Crystal	Case	Theory	Remark	Enthalpy at 298 K relative to the separated reactants [kJ/mol]
the reactant complex of the gas-phase protolysis AlH(CH3)2 + (CH3)2NNH2 → AlH(CH3N(CH3)NH)(CH3) + CH4	singlet	r²SCAN-D4//ωB97X-D3(BJ)	not checked against measurements	-122.2
reactant complex (RC) for the ligand-exchange reaction NbH2Cl3 + SiH4 → NbH3Cl2 + SiH3Cl in the gas phase	singlet	r²SCAN-D4//ωB97X-D3(BJ)	not checked against measurements	-9.2
entrance-channel complex of the gas-phase MoCl2F2 + HF → MoClF3 + HCl protolysis	triplet	ωB97M-V//ωB97X-D3(BJ)	not checked against measurements	-39.4
reactant complex of the gas-phase oxidative addition Ir(Me-amd)(CO) + CH3CH2I → Ir(Me-amd)(C2H5)I(CO)	singlet; Me-amd: N,N'-dimethylacetamidinate	ωB97M-V//ωB97X-D3(BJ)	not checked against measurements	-133.7
MoO(CH3)2Cl2···Al(CH3)2Cl product complex formed by gas-phase ligand exchange between MoO(CH3)Cl3 and Al(CH3)3	singlet	ωB97M-V//ωB97X-D3(BJ)	not checked against measurements	-134.1
intermediate minimum on the potential energy surface for the gas-phase ligand exchange TiHF3 + AlH3 → TiH2F2 + AlH2F	singlet, with both the old and the new bonds	PW6B95-D3(BJ)//ωB97X-D3(BJ)	not checked against measurements	-113.9
product complex of the gas-phase abstraction Ru(acac)2(CO)2 + OH → Ru(CH3C(O)CHC(CH2)O)(acac)(CO)2 + H2O	doublet; acac: acetylacetonate	PBE0-D3(BJ)//ωB97X-D3(BJ)	not checked against measurements	-128.5
product complex of the gas-phase abstraction Ir(Me-amd)(CO)2 + O → Ir(CH3NC(CH2)NCH3)(CO)2 + OH	triplet; Me-amd: N,N'-dimethylacetamidinate	PBE0-D3(BJ)//ωB97X-D3(BJ)	not checked against measurements	-140.8
the product complex of the gas-phase protolysis Ru(Me-amd)2(CO)2 + HCl → Ru(Me-amd)Cl(CO)2 + HMe-amd	singlet; HMe-amd: N,N'-dimethylacetamidine, Me-amd: N,N'-dimethylacetamidinate	ωB97M-V//ωB97X-D3(BJ)	not checked against measurements	-128.7
the product complex of the gas-phase ligand exchange Cu(acac)2 + Al(C2H5)3 → Cu(C2H5)(acac) + Al(C2H5)2(acac)	doublet; acac: acetylacetonate	PW6B95-D3(BJ)//ωB97X-D3(BJ)	not checked against measurements	-153.0
the reactant complex of the gas-phase protolysis Sn(CH3)3(OH) + H2O → Sn(CH3)2(OH)2 + CH4	singlet	PBE0-D3(BJ)//ωB97X-D3(BJ)	not checked against measurements	-30.4
exit-channel complex of the gas-phase TiF4 + GeH3 → TiF3 + GeH3F abstraction	doublet	r²SCAN-D4//ωB97X-D3(BJ)	not checked against measurements	0.0